DFT results

Compound & Symmetry & Method & Theoretical band gap [eV] \\
\hline
La$_4$In$_2$C & I4$_1$/amd & r²SCAN & 0.00 \\